Calculated properties

Compound, Space group, Case, Theory, Remark, Result
gallium(III) nitride (GaN), -, "N vacancy paired with Sn on the Ga site, charge-state-specific ground-state geometry", DD-r2SCAN, not checked against measurements, "relaxation volume at charge +2, Fermi level at the top of the valence band 6.7 Å3; relaxation volume ΔV_rel of the +2 charge state, Fermi energy at the conduction band edge 18.8 Å3; linear strain dependence of the formation energy under in-plane biaxial tension on (001), defect charge +2, Fermi level pinned at the valence band edge -171 meV/%; lowest slope of formation energy vs. tensile strain among defect orientations, uniaxial stress along [100], charge +2, Fermi level at the valence band maximum -82 meV/%; maximum strain derivative of the defect formation energy over orientations, uniaxial tension along [100], charge state +2, Fermi level at the VBM -45 meV/%"
4H-silicon carbide, -, "F in an interstitial position paired with vanadium on the Si site, charge-state-specific ground-state geometry", DFT-HSE06, not checked against measurements, "ΔE_f (q = -1, E_F = E_VBM) at a hydrostatic volume change ΔV/V_0 = -1.5% 270 meV; ΔE_f (q = -1, E_F = E_VBM) at a hydrostatic volume change ΔV/V_0 = +1.5% -262 meV; formation energy at -2% (001) biaxial strain relative to the unstrained crystal, charge state -1, Fermi level at the valence band maximum 565 meV; formation energy at +2% (001) biaxial strain relative to the unstrained crystal, charge state -1, Fermi level at the valence band maximum -747 meV; ΔE_form (-1% strain, uniaxial stress ∥ [100], q = -1, E_F at VBM, most stable orientation) 38 meV; ΔE_form (+1% strain, uniaxial stress ∥ [100], q = -1, E_F at VBM, most stable orientation) -178 meV"
deprotonation of aqueous [Ru(C2H8N2)2(H2O)2]³⁺ to give [Ru(C2H8N2)2(OH)(H2O)]²⁺ and H⁺, -, "ligand, in any protonation state: ethylenediamine", r2SCAN-D4/SMD//B3LYP-D4 with no outer waters and a literature proton hydration energy, the same calculation in ωB97M-V/SMD missed its lab check; the method's mean absolute error on like measurements is 4.0 log units, −log K_a at 25 °C -2.2
"bare Si0.5Ge0.5(100), with buckled dimers (p(2×2))", -, "one impact of a neutral 15 eV Ar atom, incident along the normal, aimed at a point 0.1 Å from the highest Si atom, on a line that passes 0.10 Å from Si 0.9 Å below the top and 1.97 Å from Ge 3.1 Å below the top, slab at 0 K", PBEsol on r2SCAN geometries, "not checked against measurements; not converged with the k-mesh; one trajectory, not a mean", "energy of the relaxed post-impact slab and all outgoing species at rest, relative to the initial slab plus the isolated projectile 1.63 eV"
amorphous 2:3:1 indium-gallium-zinc oxide, -, "O atom (bonded to 1 In, 1 Ga and 1 Zn at 1.80 to 2.11 Å), sample 8, generated by quenching, no defect introduced", DFT-r2SCAN, such values missed their lab check; a learned potential made the glass, C_Q (e²qQ/h) of ¹⁷O 3.54 MHz; electric field gradient asymmetry parameter 0.70
HfO2 on Si(001), -, "Si atom (bonded to 1 H at 1.51 Å, 1 O at 1.67 Å and 2 Si at 2.34 to 2.37 Å; bonded to the added H; 0.5 Å into the Si from the interface) at an O vacancy with added 2 H (charge 0; at the interface) in a stack", DFT-HSE06, one small model of the interface, "q_Si (IAO, ground state) 0.63 e"
hydroxylated (101) face of α-cristobalite SiO2 with 4.9 OH nm⁻² present as single silanols, -, "band of the Si-O stretch of OH bonded to Si (2 modes per cell) at the reacting site after the step Hf-O-H* + InMe3 → Hf-O-InMe2* + CH4 (earlier: HfCl4 binds at O-H and loses Cl as HCl, then H2O replaces the grafted group's Cl with OH, releasing HCl (three times)), cell area 1.6 nm²", r2SCAN+rVV10, the product may have lower forms, bond length averaged over the stretching bonds 1.614 Å; bond-parallel Cartesian force constant k_∥ between the two bonded atoms 28.1 eV/Å²; weight of the assigned motion in the band 78 %
"hydroxylated α-Al2O3(0001), with 15.3 bridging OH per nm²", -, "band of the C-C stretch of CH2 bonded to two C (mixed with the bend of CH bonded to two C and Ru; one mode per cell) at the reacting site after the step Ru(chd)(CO)3 → Ru(chd)(CO)2* + CO (chd = 1,3-cyclohexadiene), 1.4 nm² cell", DFT-PBEsol, such values missed their lab check in r2SCAN+rVV10; the product may have lower forms, harmonic vibrational wavenumber ν̃ 874 cm^-1
BeO (wurtzite), -, "stress-free, uniform polarization reversal through the layered hexagonal structure", DFT-r2SCAN, -, P_sp (half the switching charge along c) 124.0 μC/cm²
amorphous In-Ga-Zn oxide (In:Ga:Zn = 10:1:1), -, "O atom (bonded to 4 In; 2.92 Å from the defect) at an O vacancy (charge +2; the missing O was bonded to 4 In; nearest metals In at 2.2 Å, In at 2.4 Å, In at 2.7 Å, In at 2.8 Å and In at 3.5 Å)", LAK on r2SCAN geometries, "such values missed their lab check; a learned potential made the glass; the sign means little, as η is near 1", C_Q (e²qQ/h) of ¹⁷O -2.17 MHz
cubic zinc(II) selenide (ZnSe), "F-43m, #216", "shear plane (111), shear direction [11-2], remaining stresses zero", DFT-r2SCAN, this method missed its lab check; another distortion may set in much earlier, ideal shear strength (first maximum of the true stress) 5.17 GPa; theoretical shear strength normalised by the shear modulus 0.224
hydroxylated (-111) surface of monoclinic HfO2 with 2.3 terminal and 2.3 bridging OH groups per nm², -, "Sn atom (in C6H18N3Sn; bonded to 3 N, and to 2 O of the surface) of the adsorbed product of the step O-H* + Sn(NMe2)4 → O-Sn(NMe2)3* + HNMe2, 0.76 nm⁻² coverage", r2SCAN+rVV10, the product may have lower forms, length of the shortest tin–nitrogen bond 2.05 Å; Sn-N bond length (max) 2.14 Å; distance from Sn to the nearest surface O atom 1.96 Å; maximum Sn–O bond distance to the substrate 2.24 Å; height h above the top non-H atom of the adsorbate-free slab 0.9 Å
hexagonal La2O3, P-3m1, "Y on La's site next to interstitial H, charge -1, Cs symmetry, local vibrational mode: the 3rd highest of 4", HSE06 at r2SCAN's lattice, -, "ω_harm (70-site cell, 1 k-point) 783 cm^-1"
O vacancy with added H near the amorphous Al2O3/amorphous SiO2 interface, -, 2.1 Å into the a-Al2O3 from interface 1, DFT-HSE06, one site in one model; an unsure charge correction; a lower structure may be missing; not checked against measurements, "H binding energy relative to interstitial H 2.1 Å into a-Al2O3, positive if bound, E_F at midgap of a-Al2O3 0.18 eV"
first transition state of Si-N bond breaking in the wet etching of SiCN by aqueous OH⁻ (cluster model Si(OH)3-N(CH3)SiH3), -, "3 further explicit waters, etchant at 1 mol/L, associative path; at this point: Si-O forms", B3LYP-D4/C-PCM, -, "Si–N_LG distance (LG: leaving group) 1.750 Å; imag. freq. (abs. value) 181 cm^-1; r(Si–O, forming) 2.330 Å; bond angle between the attacking and departing groups 178 °"
orthorhombic Rh2Si, "Pnma, #62", "Co2Si-type, b < a < c, uniaxial tension along [010], all other stress components relaxed", DFT-PBEsol, the same calculation in r2SCAN missed its lab check; in r2SCAN an instability sets in before the peak, ideal tensile strength (first maximum of the true stress) 21.6 GPa
gaseous AlMe2(PH3)⁻, -, "singlet, in loosely held pieces, anion of: dimethyl(phosphine)aluminium", ωB97X-D3(BJ), -, Hirshfeld charge q(Al) -0.09 e
cubic diamond (carbon), -, "substitutional W, charge +1, spin 1/2, about D2d symmetry, nucleus: W with 12 C at 1.86 to 2.60 Å, part of the defect and with the most spin", PBEsol on HSE06 geometries, "transition-metal guests' couplings missed their lab check; much of the isotropic part may be the PAW potential's error; the PAW potential made test molecules' isotropic parts too large; the orbital term is left out, and may be large; the isotropic part lacks core polarization", tungsten-183 isotropic HFCC -46.5 MHz
(110) face of InP with no preadsorbed species, -, "etch step *PH + HF(g) → F (on 1 In) + *PH-H (HF splitting its H-F bond; once the site has reacted with 1 HF), 1.47 nm² surface cell", r2SCAN+rVV10, the saddle covers only a later part of the step, P-H distance at the transition state (a bond that the reaction forms) 1.64 Å; scissile F–H bond length in the transition structure 1.22 Å; TS imag. freq. (lower limit) 400 cm^-1
"AlI3 on Al3Sc(111) (Al/Sc termination) precovered by N,N′-dimethylacetamidinate at 2.5 per nm²", -, "2.03 nm² cell, Me-amd: N,N'-dimethylacetamidinate", rev-vdW-DF2, this method missed its lab check on clean surfaces; an adsorbed state may be short-lived; it may split as it lands, "surface binding energy of the adsorbate, E_b (negative if bound) -2.04 eV"
Al(CH3)3* dissociation to Al(CH3)2* and CH3* on the Al-terminated RuAl(100) surface at a precoverage of 5.6 Cl nm⁻², -, surface cell area 1.07 nm², r2SCAN+rVV10//rev-vdW-DF2, this method puts whole depositions too far uphill; the search may have missed a lower arrangement of the layer, energy of reaction with all species adsorbed separately -0.02 eV
a-InGaZnO4 with OH coverage of 6.9 nm⁻², -, "surface Ga atom (bonded to 4 O, and to N of the adsorbate; 0.8 Å below the adsorbate-free surface's top heavy atom) beside intact adsorbed Hf(NEtMe)4, 0.43 nm⁻² coverage", PBEsol ΔSCF on r2SCAN+rVV10 geometries, "its lab check passed, but had no case like this; one small patch, and a learned potential made the glass; the surface is metastable, as it has a lower form; at best metastable, as a reacted form is lower", XPS chemical shift of Ga 2p3/2 from the substrate component 0.07 eV
"near-interfacial V_O in an amorphous ZrO2/SiO2 bilayer, both layers amorphous", -, 1.2 Å into the a-ZrO2 from interface 1, HISS, one site in one model; a metastable level in HSE06; the glass itself may hold the carrier; the defect moves or rebonds away from this site; a lower structure may be missing; the same calculation in HSE06 missed its lab check, (+2/+1) charge transition level above the a-ZrO2 VBM 5.65 eV
"initially bare Si(100), with buckled dimers (p(2×2)), after adsorbing 3.4 I per nm²", -, 1.18 nm² cell, r2SCAN+rVV10, -, no. of broken back bonds (whole cell) 0
slab of Ge(111) whose top-layer atoms are each capped with one H, -, "etch step (*Ge)GeF3 + HF(g) + HF(g) → *GeH + GeF4(g) + HF(g) (HF breaking the last Ge-Ge back bond, with a second HF as the proton's relay; once the site has reacted with 2 HF), 1.25 nm² surface cell", r2SCAN+rVV10, may include the relief of strain in an etched pit; other bonds change too; the product probably lies well above its usual form, "dipole moment change Δμ_z per cell (z pointing out of the surface, after minus before the step, any volatile product removed) 0.56 e Å"
amorphous In2O3, -, "O atom (of a hydroxyl; neighbours In at 2.16 Å (which has 6 O), In at 2.19 Å (5 O), In at 2.63 Å (6 O); H at 0.978 Å; 0.98 Å from the defect) at two interstitial H from a split H2 (charge 0; as one H on metal and a hydroxyl; the metals nearest to either H are In at 1.9 Å, In at 2.1 Å, In at 2.6 Å, In at 2.6 Å and In at 3.1 Å)", DFT-r2SCAN, "such values missed their lab check; a learned potential made the glass; includes a lasting rearrangement of the glass; the sign means little, as η is near 1", C_Q (e²qQ/h) of ¹⁷O -5.24 MHz; electric field gradient asymmetry parameter 0.94
H interstitial defect in the vicinity of the orthorhombic Hf0.5Zr0.5O2(100)/a-Al2O3 interface, -, "6.5 Å from interface 1 on the orthorhombic Hf0.5Zr0.5O2 side, q = +1: bonded to 1 O, q = -1: bonded to 1 Hf and 1 Zr", DFT-HSE06, one site in one model; its depth differs with its charge; this method missed its lab check; includes rebonding, mass-weighted distortion ΔQ (+1/-1) 9.0 amu^½ Å
Mg adatom on Fe(100), -, -, r2SCAN+rVV10, this method missed its lab check on metal adatoms, "adatom adsorption energy E_ads (gas-phase atom as zero, negative if bound) -1.616 eV"
gaseous Hf(NEtMe), -, name: (ethylmethylamido)hafnium, binary-encounter-Bethe (BEB) theory on G0W0 levels//ωB97X-D3(BJ), not checked against measurements, "electron-impact ionization rate constant (Maxwellian EEDF, T_e = 2 eV) 3.6e-15 m³/s; electron-impact ionization rate constant (Maxwellian EEDF, T_e = 3 eV) 1.5e-14 m³/s; electron-impact ionization rate constant (Maxwellian EEDF, T_e = 5 eV) 5.4e-14 m³/s; electron-impact ionization rate constant (Maxwellian EEDF, T_e = 10 eV) 1.8e-13 m³/s"
the fourth transition state in the aqueous cleavage of the Si-Si bond of SiF3-SiH2F (a cluster model of silicon) by HF2⁻, -, "3 further explicit waters, etchant at 1 mol/L, associative path; at this point: Si-Si breaks and H transfer", B3LYP-D4/C-PCM, -, r(Si–Si_leaving) 3.177 Å; imag. freq. (abs. value) 68 cm^-1
unsupported 8-cation-layer Hf0.5Zr0.5O2 (011) slab cleaved from the centrosymmetric orthorhombic Pbcn phase, -, "orientation given in the axes of a 4.9 × 5.7 × 5.2 Å cell, Hf planes alternating with Zr planes, 3 H2O per surface, in-plane cell area 38 Å²", r2SCAN+rVV10, not checked against measurements; sensitive to the arrangement of H; the k-mesh can miss a band edge, depth of the valence band maximum below the higher of the two surface vacuum levels 6.60 eV; surface ionization potential on the side where the vacuum level lies lower 6.35 eV; E_EA on the high-vacuum-level side of the film 1.60 eV; E_EA on the low-vacuum-level side of the slab 1.35 eV; calculated band gap (counting any surface states) 5.0 eV
polar orthorhombic (Pca21) ZrO2, -, "(101) film at +2% biaxial strain, uniform polarization reversal with oxygen crossing the cation planes, through Pbcm", r2SCAN+rVV10, -, "mean anion displacement between the two polarization states, relative to the cations 0.745 Å; anion effective charge Z_eff averaged over its displacement -2.04 e"